Computed values

| Crystal | Space group | Functional | Energy relative to the competing phase assemblage in the random-phase approximation [meV/atom] |
|---|---|---|---|
| Ta2HfB4 | No. 71 | the RPA on the rivals' mixture (on r²SCAN's orbitals) | 23 |